Simulation summary

At the LAK on r2SCAN geometries level, a Ga atom (bonded to 4 O; 3.44 Å from the defect) at interstitial H (charge -1; as H on metal; nearest metals Ga at 1.6 Å, Zn at 3.0 Å, In at 3.0 Å, Zn at 3.1 Å and Ga at 3.2 Å) in amorphous InGaZnO4 generated with a cooling rate of 270 K/ps (remark: such values missed their lab check; a learned potential made the glass; usually not the lowest form at this charge; includes a lasting rearrangement of the glass) shows a ⁷¹Ga quadrupole coupling constant (C_Q) of 17.8 MHz. At the r2SCAN+rVV10//rev-vdW-DF2 level, decomposition of adsorbed SiH3CH3 to adsorbed CH3 and adsorbed SiH3 on the Cu(111) surface (remark: the same calculation in rev-vdW-DF2 missed its lab check; a lower path, on which other bonds change too, may exist) shows an activation barrier relative to the adsorbed reactant of 1.60 eV and a transition-state energy relative to the gas-phase reactant of 0.85 eV. At the ωB97X-D3(BJ) level, gaseous HfCl2(NH2)2⁻ (doublet, anion of: diamidodichlorohafnium) shows a Hirshfeld charge on Hf of 0.35 e, a Hirshfeld charge per Cl atom of -0.39 e, a Hirshfeld fragment charge of each amide (NH2) ligand of -0.28 e, a Hirshfeld spin population on the Hf atom of 0.89, a Hirshfeld spin density on each chlorine atom of 0.03 and a Hirshfeld spin population of each amido (NH₂) group of 0.03. At the LDA level, the Ruddlesden-Popper form of Ba3Hf2O7 ((001) film at +2% biaxial strain, space group Cmcm, the ideal Ruddlesden-Popper cell's axes a ≤ b, single domain at 0 K and fixed strain) (remark: not checked against measurements; functionals give different space groups) shows an isotropic average of the static dielectric tensor of 51.5, an out-of-plane static dielectric constant of 19.8, a static dielectric constant along a of 67.4, a zero-frequency dielectric constant for E ∥ b of 67.4 and a static dielectric constant along c of 19.8. At the ωB97M(2)//PBE0-D3(BJ) level, the gas-phase reaction SeCl(NiPr2) → SeCl + NiPr2 (remark: not checked against measurements) shows a bond-breaking enthalpy at 298 K of 237.9 kJ mol⁻¹. At the PBEsol level, a free-standing 0.98 nm diameter [2-1-10] nanowire of Co (P63/mmc) (18 atoms per repeat) shows a proportion of bulk bonds up to 2.92 Å long missing from the unrelaxed as-cut structure of 22 % and a share of atoms with fewer nearest neighbours than in the bulk (ideal cut) of 67 %. According to r2SCAN on HSE06 geometries, interstitial Cr in diamond cubic Si (Fd-3m) (charge +1, spin 5/2, about Td symmetry, nucleus: Si with 4 Si at 2.35 to 2.42 Å and 1 Cr at 2.75 Å, 2.75 Å from the atom with the most spin, mean of 6 alike) has an atomic spin population (Voronoi partitioning) of 0.061 electrons. According to PBE0-D3(BJ)//ωB97X-D3(BJ), gaseous MoF3 (name: molybdenum trifluoride) (remark: not checked against measurements) has a vertical ionization energy of 9.96 eV, an IE_ad of 9.53 eV and a vertical electron affinity EA_v of 0.91 eV. At the HSE06 on r2SCAN geometries level, an O atom (bonded to 1 In, 1 Ga and 2 Zn at 1.86 to 2.20 Å) (the lower in coupling of 2 such) in amorphous In-Ga-Zn oxide (In:Ga:Zn = 2:1:3) (defect-free, quenched sample 2) (remark: such values missed their lab check; a learned potential made the glass) shows a NQCC C_Q for ¹⁷O of -2.73 MHz. According to transition-state theory on ωB97M-V//r2SCAN+rVV10, the reaction [C4H10O3P]H* + HfI4 → [C4H10O3P]HfI3* + HI at a full inhibitor layer of butylphosphonic acid (bound by BuPO3H2 + OH* → PC4H10O3* + H2O; 3.3 per nm²) on amorphous HfO2 surface bearing 6.7 OH groups per nm² (1.19 nm² cell, gas at 10 Pa) (remark: not checked against measurements; one patch of a glass that a learned potential made; with estimated vibrations) has a k_B T² d ln k_des/dT for the gaseous product at 250 °C of 0.55 eV and a log10 k in s⁻¹ for the product desorption step at 250 °C of 10.2. At the r2SCAN on an unrelaxed geometry taken from a crystal level, gaseous Ni(C13H15)2 (C13H15 has SMILES CC(C)(C)[c-]1ccc2ccccc21) (from the crystal with space group P-1, 2 formula units per primitive cell) shows an energy of the S = 1 state relative to the S = 0 state of 84 kJ/mol. At the transition-state theory on ωB97M-V//r2SCAN+rVV10 level, the reaction MeSO3H → O3SMe* + H* (by O-H scission, opening one of the surface's Si-N bonds; MeSO3H = methanesulfonic acid) on amorphous Si3N4, surface groups: 4.3 NH2/nm² + 4.3 NH/nm² (1.16 nm² cell, gas at 10 Pa) (remark: r2SCAN+rVV10 missed its lab check on sticking probabilities; a higher saddle may lie on the way; its edge-sharing tetrahedra may be unusually reactive; one patch of a glass that a learned potential made; the product can fall back, so it assumes a further step that takes 1 s; the slab has a lower form; with estimated vibrations) shows a base-10 logarithm of the per-site net rate in s⁻¹ at 150 °C, assuming no competing reactions of 1.6, a base-10 logarithm of the per-site net rate in s⁻¹ at 250 °C, assuming no competing reactions of -1.3, a base-10 logarithm of the per-site net rate in s⁻¹ at 350 °C, assuming no competing reactions of -3.3 and a base-10 logarithm of the per-site net rate in s⁻¹ at 450 °C, assuming no competing reactions of -4.7. According to r2SCAN-D4/SMD//B3LYP-D4 with 12 explicit outer waters, the formation of [In(C2H2O2S)(H2O)4]⁺ from [In(H2O)6]³⁺ and C2H2O2S²⁻ in aqueous solution with release of 2 H2O (ligand, in any protonation state: thioglycolate) (remark: the same calculation in ωB97M-V/SMD missed its lab check; the method's mean absolute error on like measurements is 1.9 log units) has a binding constant expressed as log10 K at 25 °C of 16.5. At the rev-vdW-DF2 level, a 4-atom Re cluster on bare α-Al2O3(0001) (unreacted with the surface) (remark: the same calculation in r2SCAN+rVV10 missed its lab check; the flat form isn't level) shows an energy of the heaped or upright form less the flat-lying form of -0.28 eV. At the r2SCAN ΔSCF on HSE06 geometries level, a Hf atom (bonded to 6 O at 2.03 to 2.25 Å; 1.1 Å into the amorphous HfO2 from the interface) in a stack of a-HfO2 on a-InGa3Zn2O8 (remark: atoms' shifts narrowly missed their lab check; one small model of the interface; the frozen core made Hf's shifts 21% too large in test molecules) shows an E_B − ⟨E_B⟩ for Hf 4f (average taken inside the amorphous HfO2) of 0.19 eV. At the r2SCAN level, W-for-Ta substitution in amorphous TaB2 (mean over sites) (remark: not checked against measurements; a learned potential made the glass) shows a substitutional formation energy referenced to bulk W and bulk Ta of 1.18 eV. According to transition-state theory on RPBE//r2SCAN+rVV10, the reaction H* + H* → H2(g) (recombinative desorption) at facing atoms of two dimer rows (Ge-H and Ge-H) on otherwise clean Si(001)-2×1 (2.36 nm² cell) (remark: r2SCAN+rVV10 missed its lab check on barriers; a bare dimer is flat rather than buckled in some state; a state with two lone dangling bonds may have a lower, spin-polarized form) has a log k (base 10, s⁻¹), 400 °C of 1.4, a log k (base 10, s⁻¹), 600 °C of 4.2, a log k (base 10, s⁻¹), 800 °C of 6.0 and a log k (base 10, s⁻¹), 1000 °C of 7.2. At the LAK on r2SCAN geometries level, an O atom (bonded to 1 In and 3 Zn; 3.40 Å from the defect) at interstitial H (charge -1; as a hydroxyl; nearest metals Zn at 2.5 Å, Zn at 2.6 Å, In at 2.7 Å, Ga at 3.0 Å and Zn at 3.0 Å) in amorphous In-Ga-Zn-O (In:Ga:Zn = 1:3:6) (remark: such values missed their lab check; a learned potential made the glass; it may ionize in a larger cell; metals trap two of the electrons, and in HSE06 such forms are almost never as stable as charge +1; includes a lasting rearrangement of the glass) shows a NQCC C_Q for ¹⁷O of -2.49 MHz. According to harmonic transition-state theory on r2SCAN+rVV10//rev-vdW-DF2, hydrogenation of the surface acac ligand to Hacac* by NH3*, leaving NH2*, on Mo(110) (Hacac: acetylacetone (enol), acac: acetylacetonate) (remark: the same calculation in rev-vdW-DF2 missed its lab check on barriers; the barrier may be too low, as DFT didn't follow the whole path) has a base-10 logarithm of the per-site forward rate constant in s⁻¹ at 200 °C and unit coverages of 1.4, a base-10 logarithm of the per-site forward rate constant in s⁻¹ at 300 °C and unit coverages of 3.2, a base-10 logarithm of the per-site forward rate constant in s⁻¹ at 400 °C and unit coverages of 4.4 and a log10 of the site-normalized backward rate constant in s⁻¹ at unit coverages, 300 °C of 7.7. According to PBE0-D3(BJ)/SMD//B3LYP-D4, the aqueous reaction H2O + SiH2(OSiH3)2 → SiH2(OH)(OSiH3) + SiH3(OH) (undissociated molecules at 1 mol/L in pure water, no explicit solvent) (remark: checked against only a few measurements) has a ΔG_rxn at 25 °C of 4.7 kJ mol⁻¹. According to HSE06 on r2SCAN geometries, an O atom (bonded to 2 In and 2 Zn at 1.91 to 2.24 Å) in amorphous In-Ga-Zn oxide (In:Ga:Zn = 2:1:2) (defect-free, quenched sample 2) (remark: such values missed their lab check; a learned potential made the glass) has a NQCC C_Q for ¹⁷O of -2.86 MHz. According to rev-vdW-DF2, Ir_2 on α-cristobalite SiO2(101) with 4.9 F/nm² (unreacted with the surface) (remark: the same calculation in r2SCAN+rVV10 missed its lab check; rests on an intact structure that is metastable against reacting with the surface) has an energy of the heaped or upright form less the flat-lying form of 0.05 eV. At the PBEsol + Boltzmann transport with electron-phonon scattering level, CaHg2 (P6/mmm) (remark: the same calculation in r2SCAN missed its lab check) shows a phonon-limited electrical resistivity along a at 295 K of 32.6 μΩ-cm, an electrical resistivity due to phonon scattering at 295 K, current along c of 17.8 μΩ-cm, a phonon-limited electrical resistivity at 295 K from the direction-averaged conductivity of 25.5 μΩ-cm and a λ_mfp at 295 K, from ρλ/ρ_e-ph of 5.79 nm. At the r2SCAN-D4//ωB97X-D3(BJ) level, the gas-phase dissociative ionization e⁻ + ZrCl3(OSiMe3) → ZrCl2(OSiMe3)⁺ (rearranged) + Cl + 2 e⁻ (remark: not checked against measurements) shows a thermochemical onset at 0 K of 11.66 eV. According to harmonic transition-state theory on rev-vdW-DF2, the bond scission of adsorbed AlH(CH3)F that gives AlHF* and CH3* on the Al-terminated (110) surface of Al3Ta (remark: this method missed its lab check on barriers) has a log10 k_f(200 °C) in s⁻¹ of 4.1, a log10 k_f(300 °C) in s⁻¹ of 5.7, a log10 k_f(400 °C) in s⁻¹ of 6.8, a log10 of the site-normalized backward rate constant in s⁻¹ at unit coverages, 300 °C of 11.1 and a log10 of the probability of reaction per surface impingement from the gas at 300 °C of 0.0. According to B2GP-PLYP-D3(BJ)//ωB97X-D3(BJ), gaseous ScH (name: scandium monohydride) (remark: a ground state's spin is unsure) has a triplet energy relative to the singlet (without ZPE) of 0.11 eV. According to optB86b-vdW on r2SCAN geometries, the point defect Al_{Si} in pentatitanium trisilicide (P63/mcm) (rich limits set by the pure elements or spontaneous vacancies, ignoring other compounds) (remark: not checked against measurements) has an Al impurity formation energy in the Ti-rich limit, referenced to bulk Al of -0.68 eV and an Al impurity formation energy in the Si-rich limit, referenced to bulk Al of 1.38 eV. At the r2SCAN + T-matrix and Boltzmann transport level, the point defect N_{O} in β-gallium oxide (threefold (two tetrahedral Ga neighbors) O site, charge +1, N relaxed off the site, no free-carrier scattering, 1e20 defects/cm³) (remark: this method missed its lab check on dopants that give free carriers; the defect's scattering is probably a little low; the longest shear waves are probably too slow) shows a mode-averaged phonon-defect scattering rate at ν = 1 THz of 0.18 ns⁻¹. At the r2SCAN+rVV10 level, the reaction Si-Si + HF → Si-F + H-Si of one molecule with one Si-Si bond in amorphous SiC:H with a hydrogen content of 42 at.% (simulation cell Si40C44H60) (at one 2.4 Å bond picked for a low transition state, with the attacked Si bonded to 3 C and 1 Si, and the leaving Si to 3 C and 1 Si at angles of 96°, 101° and 118° to the bond, before the molecule comes) (remark: the glass is a bond-switching model) shows a Bader charge on the attacked Si atom of 2.12 e and a partial charge (Bader) on the leaving Si of 2.00 e. At the r2SCAN level, interstitial B diffusion in rhodium silicide (Pnma) (at the highest saddle for diffusion in three dimensions, B next to 4 Rh and 3 Si, host Si displaced off the lattice sites) shows a lower local-mode energy ħω_⊥ of boron transverse to the path (frozen host) of 52 meV and an energy ħω of the higher of the two B modes transverse to the diffusion path (frozen lattice) of 66 meV. According to harmonic transition-state theory on RPBE//rev-vdW-DF2, the reaction HCOOH* → COOH* + H* on W(110) has a log10 k_f(200 °C) in s⁻¹ of 11.0, a log10 k_f(300 °C) in s⁻¹ of 11.5, a log10 k_f(400 °C) in s⁻¹ of 11.9, a log10 of the site-normalized backward rate constant in s⁻¹ at unit coverages, 300 °C of 4.8 and a log10 of the probability of reaction per surface impingement from the gas at 300 °C of -0.3. At the r2SCAN+rVV10 level, a Cl atom (in ClMoO2; bonded to Mo) of the adsorbed product of the step MoO2Cl2 → MoO2Cl* + Cl* on bare InP (110) substrate (coverage 0.68 per nm²) (remark: the product may have lower forms) shows a bonded Cl–Mo distance of 2.24 Å and a height relative to the topmost heavy atom of the surface before adsorption of 3.3 Å.